First-principles data

Crystal & Space group & Method & Remark & Incompressibility [GPa] \\
\hline
zinc cyanamide & #166 & PBEsol & - & 124 \\
Ni2Rh2AsP & #99 & r2SCAN & - & 219 \\
Ti4Mn16AlGa3 & P-43m & PET-OMat-S (machine-learned potential) & - & 181 \\
W3V3Ge2 & #155 & PBEsol & - & 246 \\
In3Hg2Li3Se6S2 & #1 & r2SCAN & - & 39 \\
Sn2CoCu4S7 & #5 & PBEsol & not the ground state & 81 \\
ordered Zn0.75Cd0.25Se2 & #148 & MACE-MPA-0 (machine-learned potential) & - & 55 \\
AlIn2N2As & #44 & PBEsol & - & 109 \\